DFT results

crystal, theory, remark, AF thermal conductivity at 600 K [W m⁻¹ K⁻¹]
non-crystalline Al28.2Si8.5Ba1.9O61.3, r2SCAN+rVV10, a learned potential made the glass; this method failed its lab check; its conductivities tend to be low, 1.42
non-crystalline Sn24.9In7Ga3.2O65, r2SCAN+rVV10, a learned potential made the glass; this method failed its lab check; its conductivities tend to be low, 0.942